Zn4Sb3PI4 [Cm] by PBE0 => theoretical band gap 1.69 eV
As4CaCu8 (1 0 1) surface [I4/m], 7.1 Å film by r2SCAN+rVV10 => theoretical band gap 0.00 eV
Y2TaNbN4O2 [Pm] by HSE12+SOC => theoretical band gap 3.75 eV
Cd3MgN8Ti4 [P1] by DFT-HSE06 => theoretical band gap 3.30 eV
Cl2H2MgO (1 0 0) surface [Pnma], 13.2 Å film by DFT-HSE06 => theoretical band gap 6.23 eV
LuNi [Pnma] by DFT-PBEsol => theoretical band gap 0.00 eV
MgSe2TeZn2 [Imm2] by HISS => theoretical band gap 2.53 eV
AgP2ScSe6 [P-31c] by HISS => theoretical band gap 2.96 eV
Pd7Ti (1 0 0) surface [I4/mmm], 3.9 Å film by DFT-r2SCAN => theoretical band gap 0.00 eV
AuPdScZn [F-43m] by HISS+SOC => theoretical band gap 0.00 eV
Rh8V (1 0 0) surface [I4/mmm], 8.0 Å film by r2SCAN+SOC => theoretical band gap 0.00 eV
Au2Sb (0001) surface [P6_3/mmc], 17.1 Å film by DFT-HSE06 => theoretical band gap 0.00 eV